Computed values

tetragonal ScTiCu4Al2 (P4/mmm), neutral scandium-on-copper antisite defect (Sc_{Cu}), cell size N_atoms = 32; HSEsol; density of states within about 0.4 eV of the Fermi energy: 0.319 states/eV per atom
monoclinic Sr2Ca2SnPb3Te8 (C2/m); PBEsol; average electron effective mass: 0.18 m0
Pb4SnSe5 (Immm), (100) surface, 4.3 Å film; GAM; EA: 3.19 eV
tetragonal ordered MoGe0.5Si1.5 (P4mm); MACE-MPA-0 (machine-learned potential); lowest zone-center optical phonon frequency (negative if imaginary): 137.7 cm⁻¹
(110) tetragonal Ca3Pd2Ag surface (P4/mmm), 5.0 Å slab; HSE06; density of states within about 0.2 eV of the Fermi energy: 0.404 states/eV per atom
V3W2Al (P4/mmm), (110) surface, 8.8 Å film; r2SCAN; density of states within about 0.2 eV of the Fermi energy: 0.884 states/eV per atom
(010) orthorhombic MoCoNi2Si5 surface (Imm2), 7.6 Å slab; r2SCAN; average distance from each atom to its closest neighbor: 2.309 Å; film thickness t from the outermost nuclear positions: 5.895 Å; closest atom–atom distance: 2.243 Å
orthorhombic Ti2Si3 (Fmmm); PBEsol; density of states within about 0.4 eV of the Fermi energy: 0.352 states/eV per atom
triclinic TiAgF6 (P-1); HSE06 (remark: doubtful); calculated widest gap in the density of states around E_F: 2.539 eV
rhombohedral Hg4ZnSe2Te3 (R3m); MS1 (remark: doubtful: it includes the strain energy of another functional's geometry); ΔH_f: -0.26 eV per atom
trigonal NbS (P3m1); PBEsol+DMFT; long-time d-shell moment in the paramagnet (maximum over sites): 0.103 μB; max. instantaneous d moment: 1.719 μB
Ti4C2O (C2/m), (001) surface, 13.9 Å film; MACE-MPA-0 (machine-learned potential); surface energy: 2.18 J m⁻²
1T-CrTe2, two-dimensional structure, 3-layer slab; LDA; energy of cleavage: 0.46 J m⁻²
monoclinic Au2Ag3 (C2/m), neutral boron interstitial defect (B_{i}), 30-atom supercell, Ag-rich conditions; SG4 (remark: doubtful: it includes the strain energy of another functional's geometry); ΔE_f: 1.53 eV
orthorhombic VFe2Pb3 (Cmmm); GAM; density of states within about 0.4 eV of the Fermi energy: 0.866 states/eV per atom; spin polarisation near the Fermi level: -13.21 %; maximum local spin moment: 2.736 μB
Mn2Hg5, (100) slab, roughly 10 Å in thickness, outermost Hg sites occupied by Ag; r2SCAN; work function Φ: 4.23 eV
Ti3InN (Cmmm); vdW-DF-C09; density of states within about 0.4 eV of the Fermi energy: 0.673 states/eV per atom
Mg4Y5Zn (P4/mmm), (101) surface, 10.8 Å film; r2SCAN; density of states within about 0.2 eV of the Fermi energy: 1.095 states/eV per atom
monoclinic Ta3Si5C8 (Pm); r2SCAN-L; density of states within about 0.4 eV of the Fermi energy: 0.332 states/eV per atom
(010) monoclinic Ag2ZnIn2S5 surface (Cm), 6.0 Å slab; optPBE-vdW; ionization potential: 5.17 eV
monoclinic CsTaCl6 (C2/m); vdW-DF-C09 (remark: doubtful: it relaxed to a cell whose proportions differ from the given one's by over 8%); cell volume per atom: 28.4 A^3/atom
monoclinic CaIrNi (C2/m), neutral iridium vacancy (V_{Ir}), 36-atom cell, chemical potentials of the pure elements; r2SCAN; ΔE_f: 2.02 eV
trigonal Mg3Y3Ir2Zn (P31m), lanthanum at the yttrium position (La_{Y}), on 1 of 9 sublattice sites; PET-OMat-S (machine-learned potential); ΔE_sub: 0.12 eV
rhombohedral Ga4Al3Sb7 (R3), neutral copper interstitial defect (Cu_{i}), 28-atom cell, chemical potentials of the pure elements; SCAN+rVV10 (remark: doubtful: it includes the strain energy of another functional's geometry); ΔE_f: 1.65 eV